First-principles data

formula	space group	case	method	remark	result
YZrCu2	Fm-3m	-	HISS	doubtful	volume 19.4 Å³/atom
CaAgAsO4	#82	-	MACE-MPA-0 (machine-learned potential)	without LO-TO splitting	highest zone-center phonon 773 cm-1
IrPtCuGa	#216	-	PET-OMAD-S (machine-learned potential)	-	shear modulus (Hill average) 60.77 GPa; Young's modulus (Hill average) 166.3 GPa; elastic constant C11 243.5 GPa; elastic constant C12 195.1 GPa; elastic constant C44 110.5 GPa; Poisson's ratio (Hill average) 0.369
MoP2	C2/m	-3% biaxial strain in the (001) plane	PBEsol	-	energy relative to the unstrained cell 32.92 meV/atom; mean in-plane stress, positive in tension -12.92 GPa
barium metaniobate	#12	-	PBEsol	-	electron effective mass 1.03 m_e
SrAu5Zn	#119	-	PBEsol	-	bulk modulus 113 GPa
LiCd2AlS4	I-42m	-	PET-OMat-S+D3(BJ) (machine-learned potential)	-	volume 22.1 Å³/atom
MgRhCu2	#119	-	r2SCAN	-	formation energy -0.15 eV/atom